HSE06 gives the (10-11) surface of Ba2SeH2 (space group P-3m1) (10.4 Å film) an electron affinity of 0.67 eV.

r2SCAN predicts that the (100) surface of Ga4AlN3P2 (space group C2) (11.5 Å film) has an electron affinity of 4.86 eV.

LDA predicts that the (100) surface of monoclinic S5TeZn6 (space group C2, #5) (t_film = 5.8 Å) has an electron affinity of 3.81 eV.

r2SCAN gives a thin (010)-oriented layer of Cd4MgSe5 (parent-cubic {110} orientation, thickness of about 9 Å, with replacement of the outermost selenium by sulfur) an electron affinity of 4.07 eV.